When Cs2KInCl6 in R-3 is calculated with r2SCAN+D3(BJ), the theoretical electronic band gap is 4.32 eV.

We ran PBEsol on RhW₄ in I4/m and found that its single-crystal elastic constant C33 is 401.1 GPa, its single-crystal elastic constant C44 is 124.1 GPa, its Poisson's ratio (Hill) is 0.351, its v_L (polycrystal) is 4.956 km/s, its transverse sound velocity v_t of the polycrystalline aggregate is 2.376 km/s and its Debye temperature (elastic) is 319.7 K.